{"compound": "HfMoN", "space_group": "P4/nmm", "system": "(110) surface, 9.0 Å film", "method": "MS-B86bl", "density of states within about 0.2 eV of the Fermi level [states/eV per atom]": 0.341}
{"compound": "SrMgAg2Zn2", "space_group": "P-3m1", "system": "(11-20) surface, 9.0 Å film", "method": "DFT (PBEsol)", "remark": "doubtful", "density of states within about 0.2 eV of the Fermi level [states/eV per atom]": 0.512}